Q: What does HSE06-D3(BJ)//r2SCAN+rVV10 give for the reaction Hf* + 4 F* + 3 SiBr4(g) → HfFBr3(g) + 3 SiFBr3(g) at the added Hf atom (originally bonded to 6 F) on HfF4(100) + 1 HfF4 unit (1.52 nm² cell) (remark: r2SCAN+rVV10 missed its lab check on which materials etch)?
A: The ΔE_rxn per atom removed (overall reaction) is 0.80 eV.

Q: What does HSE06-D3(BJ)//r2SCAN+rVV10 give for the reaction O-H* + Mo(C6H6)2 → O-Mo(C6H6)(C6H6·H)* at a full inhibitor layer of (dimethylamino)trimethylsilane (bound by SiMe3(NMe2) + H* → SiC3H9* + C2H7N; 2.8 per nm²) on non-crystalline SiO2 with 4.1 surface OH groups per square nanometer (1.45 nm² cell) (remark: not checked against measurements; a spectator ligand has slipped on or left its metal; one patch of a glass that a learned potential made; the slab has a lower form)?
A: The Ea from the adsorbed state is 3.66 eV.

Task: estimate the B2GP-PLYP-D3(BJ)//ωB97X-D3(BJ) result for gaseous Sc(SH) (name: (sulfanyl)scandium) (remark: not checked against measurements; a ground state's spin is unsure).
Answer: ionisation energy (vertical) 6.35 eV, adiabatic ionization energy (AIE) 6.36 eV, vertical electron affinity 0.90 eV and AEA 1.04 eV

Q: What does r2SCAN+rVV10 give for free-standing wz-AlN(0001) (bulk space group P6_3mc, thickness of 10 cation layers) (bare) (remark: not checked against measurements)?
A: The mean QTAIM charge of the cations in cation plane 7 from the surface at the positive end of the polarization is 2.42 e, the mean QTAIM charge of the cations in cation plane 8 from the surface at the positive end of the polarization is 2.42 e, the mean QTAIM charge of the cations in cation plane 9 from the surface at the positive end of the polarization is 2.42 e and the mean QTAIM charge of the cations in cation plane 10 from the surface at the positive end of the polarization is 2.42 e.

Q: What does PBE0-D3(BJ)/SMD//B3LYP-D4 with no outer waters give for the aqueous conversion of [MoO2(C3H2O4)(OH)(H2O)]⁻ (distorted octahedral, singlet, ligand bound by 2 carboxyl O) to [MoO2(C3H2O4)(OH)]⁻ (trigonal bipyramidal, singlet, ligand bound by 2 carboxyl O) (balanced by liquid water; ligand, in any protonation state: malonate) (remark: not checked against measurements)?
A: The change in standard Gibbs free energy at 25 °C is -3.2 kJ/mol.

Q: What does LAK on r2SCAN geometries give for an O atom (bonded to 1 In and 2 Ga; 2.56 Å from the defect) at interstitial H (charge -1; as H on metal; nearest metals In at 1.8 Å, Ga at 1.9 Å, Ga at 2.5 Å, Ga at 2.8 Å and In at 3.8 Å) in amorphous InGaZnO4 generated with a cooling rate of 3 K/ps (remark: such values missed their lab check; a learned potential made the glass; usually not the lowest form at this charge; includes a lasting rearrangement of the glass)?
A: The ¹⁷O QCC (C_Q) is 5.74 MHz.

Q: What does r2SCAN meta-GGA give for a Si dangling bond (backed by three Si, a model of the Pb1 centre) with added OH near the interface of SiO2 layer on Si(001) (0.7 Å into the Si from interface 2) (remark: one site in one model; the site was built around H, so may be tight; a lower structure may be missing; not checked against measurements)?
A: The passivation reaction energy (negative if exothermic) exchanging atoms with O2 molecules and H2 molecules (Fermi level at mid-gap of Si) is -4.26 eV and the passivation reaction energy ΔEr (products minus reactants, H2O source, 1/2 H2 by-product, EF at mid-gap of Si) is -1.78 eV.

Task: estimate the transition-state theory on r2SCAN+rVV10 result for the reaction Al-O + H2O → Al-OH + H-O of one molecule with one Al-O bond in amorphous Al2O3 (at one 1.72 Å bond picked for a low transition state, with the attacked Al bonded to 4 O, and the leaving O to 3 Al at angles of 127° and 148° to the bond) (remark: not checked against measurements; a learned potential made the glass; other bonds change too; may be several orders of magnitude too high; the search is unsure in glasses with a metal; includes the molecule's move from another atom, where it may react more easily; the attacked bond doesn't fully break; a higher saddle may lie on the way; no tunnelling or back reaction).
Answer: lg k at 25 °C (rate constant k in s⁻¹, reactant molecule already beside the bond) 5.6

Q: What does GGA-PBEsol give for wurtzite Zn0.67Mg0.33O with Ca on 4.17% of the cation sites (stress-free, one quasi-random Zn30Mg16Ca2O48 cell) (remark: not checked against measurements)?
A: The kt^2 is 13.4 %.

Q: What does HSE06 hybrid DFT give for a Cl_i center in rhombohedral BaTiO3 (remark: a lower state may be missing; the guest may have taken a host atom's site; the host's gap is unsure; this method missed its lab check)?
A: The ε(+/-) − Ev is 2.82 eV and the Ec − ε(+/-) is 1.47 eV.

Task: estimate the rev-vdW-DF2//r2SCAN+rVV10 result for the etch step *W + *O → WO(g) (the W is an adatom, and takes O from the terrace) on W(110) with 0.9 O per nm² on its terrace (1.13 nm² cell) (remark: not checked against measurements; a higher saddle may lie on the way).
Answer: reaction barrier 1.30 eV and ETS − E_products(ads) 0.53 eV

Task: estimate the rev-vdW-DF2 result for cyclo-CH(CH3)CH2CH2CH2CH2_ads at the Rh(211) surface.
Answer: ΔE_ZPE,ads -0.09 eV, Bader charge on the adsorbate (net) 0.03 e, ΔΦ upon adsorption (1 adsorbate per 1.07 nm²) -0.68 eV and upper end of the adsorbate's harmonic vibrational spectrum 2997 cm^-1

Task: estimate the r2SCAN+rVV10 result for the reaction C4H12NOSi* + H2 → C4H13NOSi + H* at a full inhibitor layer of bis(dimethylamino)dimethylsilane (bound by SiMe2(NMe2)2 + H* → SiC4H12N* + C2H7N; 1.4 per nm²) on Cu2O(100) with a bridging OH density of 5.6 nm⁻², as a model of the native oxide on Cu (1.43 nm² cell).
Answer: qB(reacting O, TS) from Bader charge analysis -1.46 e

Q: What does r2SCAN meta-GGA give for Al3Sc [Pm-3m, #221] (L12 structure, in tension along [110], other stresses relaxed)?
A: The Cauchy stress at 15% tensile strain is 10.8 GPa, the Cauchy stress at 17.5% tensile strain is 11.2 GPa, the Cauchy stress at 20% tensile strain is 11.0 GPa and the Cauchy stress at 22.5% tensile strain is 6.34 GPa.

Task: estimate the scalar-relativistic ωB97M-V result for an isolated neutral Ne–Kr atom pair (lowest electronic state found, relative to the separate atoms) (remark: the same calculation in r2SCAN missed its lab check on noble gases' repulsion below 80 eV).
Answer: interaction energy ΔE_int at 1.6 Å 8.940 eV, interaction energy ΔE_int at 1.8 Å 4.476 eV, interaction energy ΔE_int at 2 Å 2.165 eV, interaction energy ΔE_int at 2.2 Å 1.014 eV, interaction energy ΔE_int at 2.4 Å 0.457 eV and interaction energy ΔE_int at 2.6 Å 0.195 eV

Task: estimate the PBE0-D3(BJ) result for the gas-phase reaction Si(OtBu)4 + H2O → Si(OH)(OtBu)3 + tBuOH (remark: not checked against measurements).
Answer: enthalpy of reaction at 298 K 8.2 kJ/mol and entropy of reaction, ΔS_rxn (T = 298 K, P = 1 bar) 56 J/(mol K)